DFT (LDA) predicts that the neutral Si vacancy (site 1 of 9) in ordered Ge₀.₁Si₀.₉ in R3m (supercell of 30 atoms, under germanium-rich conditions) (remark: doubtful: it includes the strain energy of another functional's geometry) has a defect formation energy of 3.71 eV.
r²SCAN+rVV10 predicts that a neutral O interstitial in HfPt2Se6 in P-3m1 (36-atom cell, from the pure elements) (remark: doubtful: it includes the strain energy of another functional's geometry) has a defect formation energy of -0.97 eV.
DFT (r2SCAN) gives neutral interstitial Cu in zinc-blende AlP in F4̄3m (supercell of 54 atoms, under phosphorus-rich conditions) (remark: doubtful) a defect formation energy of 1.88 eV.
DFT-PBEsol predicts that neutral antisite S on the Li sublattice in spinel Ti₂LiS₄ (28-atom cell, μi = μi(pure element)) has a defect formation energy of 3.42 eV.
PET-MAD-S 1.6 (machine-learned potential) gives a neutral S vacancy (site 2 of 4) in KInP2S7 in C2 (33-atom cell, from the pure elements) a defect formation energy of 1.25 eV.
DFT (r2SCAN) predicts that the neutral O vacancy (site 1 of 5) in ordered Mg₀.₁₂₅Zn₀.₈₇₅O in Amm2 (32-atom cell, μi = μi(pure element)) has a defect formation energy of 4.13 eV.
SCAN gives a neutral Y vacancy in Li3YBi2 in P-3m1 (36-atom cell, from the pure elements) (remark: doubtful: it includes the strain energy of another functional's geometry) a defect formation energy of 3.97 eV.
DFT-PBE predicts that the neutral Al vacancy (next to 8 Al, 2 Nb and 2 Ti) in Al₆NbTi in C2/m (24-atom cell, μi = μi(pure element)) has a defect formation energy of 2.36 eV.
DFT (LDA) predicts that a neutral N vacancy (site 2 of 6) in ScGa2Al3N6 in Cm (36-atom cell, from the pure elements) (remark: doubtful: it includes the strain energy of another functional's geometry) has a defect formation energy of 4.81 eV.
DFT-PBEsol gives a neutral Ta-on-Nb antisite (site 2 of 2) in TiNb2TaC4 in P2/m (32-atom cell, from the pure elements) a defect formation energy of -0.14 eV.
DFT-PBEsol predicts that the neutral W vacancy in vacancy-ordered double perovskite WRb₂Cl₆ (36-atom cell, μi = μi(pure element)) has a defect formation energy of 2.91 eV.
DFT-PBEsol predicts that neutral antisite Sn on the Cd sublattice in SnCdO₃ in C2/m (30-atom cell, μi = μi(pure element)) has a defect formation energy of -0.27 eV.
r²SCAN+D3(BJ) gives a neutral O interstitial in Y4SeSTe4 in Imm2 (30-atom cell, from the pure elements) (remark: doubtful: it includes the strain energy of another functional's geometry) a defect formation energy of -3.91 eV.
DFT-PBE predicts that neutral interstitial N in δ-MoN in P6₃mc (supercell of 32 atoms, under molybdenum-rich conditions) has a defect formation energy of 7.79 eV.
PET-OMat-S (machine-learned potential) predicts that neutral antisite Ag on the In sublattice in InAg₃ in P3̄m1 (supercell of 36 atoms, under silver-rich conditions) has a defect formation energy of -0.14 eV.
DFT-PBE predicts that neutral antisite Ga on the Sc sublattice (site 2 of 2) in GaInSc₂O₆ in Cm (30-atom cell, μi = μi(pure element)) has a defect formation energy of 4.20 eV.